DFT results

rev-vdW-DF2//r2SCAN+rVV10 run on hydroxylated monoclinic HfO2(-111), with 2.3 terminal OH and 2.3 bridging OH per nm², reaction MoO2Cl2 → MoO2Cl* + Cl* at a full inhibitor layer of butanethiol (bound by BuSH + OH* → C4H9S* + H2O; 3.8 per nm²), 1.31 nm² cell (remark: not checked against measurements; in the adsorbed product the ligand only bridges to the surface) finished: energy of the adsorbed products relative to the separated reactants = -1.07 eV
r2SCAN+rVV10 run on Si0.5Ge0.5(100)-(2×1), with one H on each dimer atom, reaction Ge-H* + MoO2Cl2 → Ge-Cl* + MoHO2Cl, 1.22 nm² cell (remark: not checked against measurements; one random arrangement of the alloy) finished: energy of the adsorbed products relative to the separated reactants = 0.23 eV, E(separated products) − E(separated reactants) = 0.70 eV, byproduct desorption energy, E_des = 0.47 eV
HSE06-D3(BJ)//r2SCAN+rVV10 run on hydroxylated hexagonal La2O3(0001), with 10.0 OH per nm², reaction O-H* + Hf(NMe2)4 → O-Hf(NMe2)3* + HNMe2 (Hf(NMe2)4 = tetrakis(dimethylamido)hafnium), 1.20 nm² cell (remark: not checked against measurements; other bonds change too; the slab has a lower form; the surface has many forms, and lower ones may exist) finished: energy of the adsorbed products relative to the separated reactants = -2.54 eV, E(separated products) − E(separated reactants) = -2.28 eV, byproduct desorption energy, E_des = 0.25 eV
r2SCAN+rVV10 run on clean TiN(100), reaction RuO4 → RuO3* + O* at a full inhibitor layer of 3-hexyne (bound by hexyne → C6H9* + ½ H2; 2.8 per nm²), less one molecule per cell,, supercell area of 1.78 nm² (remark: not checked against measurements; its electronic state is in doubt; other bonds change too) finished: energy of the adsorbed products relative to the separated reactants = -8.52 eV
optB88-vdW//r2SCAN+rVV10 run on bare NiAl(110), reaction BuSH → SH* + C4H9* (BuSH = butanethiol), 0.92 nm² cell (remark: not checked against measurements) finished: reaction energy before product desorption, relative to the separated reactants, with the surface annealed = -0.92 eV
rev-vdW-DF2//r2SCAN+rVV10 run on bare Cu(111), reaction Ru(EtCp)(NC4H4) → Ru(EtCp)* + NC4H4* (Ru(EtCp)(NC4H4) = (ethylcyclopentadienyl)(pyrrolyl)ruthenium) at a full inhibitor layer of aniline (bound by aniline → C6H6N* + ½ H2; 5.4 per nm²), less one molecule per cell,, 1.48 nm² cell (remark: not checked against measurements; a surface atom is drawn up, over an unknown barrier) finished: energy of the adsorbed products relative to the separated reactants = 1.27 eV
r2SCAN+rVV10 run on bare Co(0001), reaction C6H17N2Si* → CH2* + C5H15N2Si* at a full inhibitor layer of bis(dimethylamino)dimethylsilane (bound by SiMe2(NMe2)2 → SiC6H17N2* + ½ H2; 0.7 per nm²), 1.47 nm² cell (remark: this method missed its lab check on layers' densities and losses; the products may lie far above their lowest places) finished: ΔE_rxn (adsorbed products) = 0.13 eV
rev-vdW-DF2//r2SCAN+rVV10 run on clean (0001) facet of Ru, reaction Mn(EtCp)2 → Mn(EtCp)* + EtCp* (Mn(EtCp)2 = bis(ethylcyclopentadienyl)manganese), supercell area of 1.01 nm² (remark: not checked against measurements; the gas's spin state is unsure) finished: energy of the adsorbed products relative to the separated reactants = -5.13 eV
optB88-vdW//r2SCAN+rVV10 run on clean (110) facet of W, reaction C5H14NSi* → CH2* + C4H12NSi* at a full inhibitor layer of (dimethylamino)trimethylsilane (bound by SiMe3(NMe2) → SiC5H14N* + ½ H2; 2.0 per nm²), supercell area of 1.48 nm² (remark: r2SCAN+rVV10 missed its lab check on layers' densities and losses; the products may lie far above their lowest places) finished: ΔE_rxn (adsorbed products) = -0.12 eV
optB88-vdW//r2SCAN+rVV10 run on disordered RuO2/Ru(0001) with 3.8 OH nm⁻², a stand-in for ruthenium's native oxide, reaction C4H9S* + H2 → BuSH + H* at a full inhibitor layer of butanethiol (bound by BuSH + OH* → C4H9S* + H2O; 3.8 per nm²), supercell area of 1.57 nm² (remark: r2SCAN+rVV10 missed its lab check on layers' densities and losses; a structure isn't fully relaxed; its electronic state is in doubt; one patch of a glass that a learned potential made; other bonds change too) finished: energy of the adsorbed products relative to the separated reactants = -0.07 eV, byproduct desorption energy, E_des = 1.91 eV
HSE06-D3(BJ)//r2SCAN+rVV10 run on wurtzite-structure (B4) CoO(0001) with 5.7 bridging OH per nm², standing in for the native oxide of cobalt, reaction HfCp(NMe2)3 → Hf(C5H5)(NMe2)2* + NMe2* (HfCp(NMe2)3 = (cyclopentadienyl)tris(dimethylamido)hafnium), supercell area of 1.40 nm² (remark: not checked against measurements) finished: energy of the adsorbed products relative to the separated reactants = -1.72 eV
rev-vdW-DF2//r2SCAN+rVV10 run on amorphous MoO3 with an OH density of 4.1 nm⁻², as a model of native Mo oxide, reaction BuPO3H2* → BuPO3H2 at a full inhibitor layer of butylphosphonic acid (bound by BuPO3H2 + OH* → PC4H10O3* + H2O; 3.4 per nm²), supercell area of 1.46 nm² (remark: r2SCAN+rVV10 missed its lab check on layers' densities and losses; one patch of a glass that a learned potential made) finished: energy change of reaction, with the gaseous product released from the surface = 2.17 eV
r2SCAN+rVV10 run on methylated amorphous SiO2 (a model of SiOCH), with 2.8 Si-CH3 and 1.4 OH per nm², reaction O-H* + Ni(dmap)2 → O-Ni(dmap)* + Hdmap (Ni(dmap)2 = bis(1-dimethylamino-2-propoxo)nickel), 1.45 nm² cell (remark: not checked against measurements; one patch of a glass that a learned potential made; the slab may have a lower form) finished: energy of the adsorbed products relative to the separated reactants = -1.14 eV, E(separated products) − E(separated reactants) = 0.22 eV, byproduct desorption energy, E_des = 1.36 eV
r2SCAN+rVV10 run on amorphous Si3N4 bearing 4.3 fluorine atoms and 4.3 NH groups per square nanometer, reaction N-H* + Ru(PhEt)(Et-chd) → N-Ru(PhEt)(Et-chd·H)* (Ru(PhEt)(Et-chd) = (1-ethyl-1,4-cyclohexadiene)(ethylbenzene)ruthenium), supercell area of 1.16 nm² (remark: not checked against measurements; its edge-sharing tetrahedra may be unusually reactive; one patch of a glass that a learned potential made; the path runs on past a lower product; the slab has a lower form) finished: energy of the adsorbed products relative to the separated reactants = 0.30 eV
HSE06-D3(BJ)//r2SCAN+rVV10 run on Si(100)-2×1:Cl, with a single Cl on every dimer atom, reaction MoCl5 → MoCl4* + Cl* (opening one of the surface's Si-Si bonds), supercell area of 1.18 nm² (remark: not checked against measurements; the path runs on past a lower product) finished: energy of the adsorbed products relative to the separated reactants = 0.46 eV
ωB97M-V//r2SCAN+rVV10 run on a-Al2O3 with an OH site density of 7.2 sites/nm², reaction O-H* + SiHCl3 → O-SiCl3* + H2, supercell area of 1.11 nm² (remark: not checked against measurements; one patch of a glass that a learned potential made; other bonds change too; the slab has a lower form) finished: energy of the adsorbed products relative to the separated reactants = -1.40 eV
optB88-vdW//r2SCAN+rVV10 run on clean (110) facet of Mo, reaction MoCl5 → MoCl4* + Cl* at a full inhibitor layer of (dimethylamino)dimethyl(octyl)silane (bound by SiMe2(nOct)(NMe2) → SiC12H28N* + ½ H2; 2.6 per nm²), supercell area of 1.54 nm² (remark: not checked against measurements; a product has no bond to the surface, and might desorb) finished: energy of the adsorbed products relative to the separated reactants = -2.64 eV
optB88-vdW//r2SCAN+rVV10 run on model native oxide of W: a-WO3, 4.1 OH nm⁻², reaction MoCl5 → MoCl4* + Cl* at a full inhibitor layer of trimethoxy(propyl)silane (bound by Si(nPr)(OMe)3 + H* → SiC5H13O2* + CH4O; 2.0 per nm²), supercell area of 1.46 nm² (remark: not checked against measurements; one patch of a glass that a learned potential made) finished: energy of the adsorbed products relative to the separated reactants = -0.58 eV
optB88-vdW//r2SCAN+rVV10 run on amorphous TiO2 with 4.1 OH per nm², reaction O-H* + Ru(EtCp)(dmpd) → O-Ru(EtCp)* + Hdmpd (Ru(EtCp)(dmpd) = (2,4-dimethylpentadienyl)(ethylcyclopentadienyl)ruthenium), 1.46 nm² cell (remark: not checked against measurements; one patch of a glass that a learned potential made) finished: overall reaction energy, separated reactants to separated products (annealed surface) = -0.01 eV
r2SCAN+rVV10 run on pristine NiSi(010) in the Pnma setting, where b is the smallest lattice parameter, reaction MoF6 → MoF5* + F*, supercell area of 1.13 nm² (remark: not checked against measurements; the slab has a lower form) finished: energy of the adsorbed products relative to the separated reactants = -3.73 eV
optB88-vdW//r2SCAN+rVV10 run on bare cubic TaN(100), distorted, reaction Ru(acac)3 → Ru(acac)2* + acac* (Ru(acac)3 = tris(acetylacetonato)ruthenium), 1.54 nm² cell (remark: not checked against measurements; a structure isn't fully relaxed; its electronic state is in doubt; the ideal slab's distortion is peculiar to this cell) finished: reaction energy before product desorption, relative to the separated reactants, with the surface annealed = -8.31 eV